Computed values

| crystal | case | theory | d$_{TS}$(Al-H), breaking bond [Å] | ν‡ (magnitude of the imaginary frequency, fixed slab) [cm-1] | transition-state net Bader charge of the adsorbate [e] | ZPE difference between transition state and initial state [eV] |
|---|---|---|---|---|---|---|
| the reaction AlHBr* → AlBr* + H* on Al-terminated D023-ZrAl3(110) | - | rev-vdW-DF2 | 3.21 | 277 | -0.95 | -0.06 |
| the reaction AlH2(Me-amd)* → AlH(Me-amd)* + H* on Al/Ru-terminated RuAl(110) | Me-amd: N,N'-dimethylacetamidinate | rev-vdW-DF2 | 2.46 | 414 | 0.66 | -0.05 |
| transfer of one hydrogen atom from AlH(CH$_{3}$)$_{2}$* to the surface, leaving Al(CH$_{3}$)$_{2}$*, on CoAl(110) (Al/Co-terminated, 3.3 preadsorbed CH$_{2}$CHCH$_{2}$/nm²) | cell cross-section 0.91 nm^2 | rev-vdW-DF2 | 2.64 | 418 | 0.04 | -0.05 |
| elementary step AlH(CH$_{3}$)$_{2}$* → Al(CH$_{3}$)$_{2}$* + H* on the Al/Ni-terminated NiAl(110) surface precovered by 3.0 Me-amd nm⁻² | 1.64 nm² cell, Me-amd: N,N'-dimethylacetamidinate | rev-vdW-DF2 | 1.96 | 140 | -0.01 | -0.03 |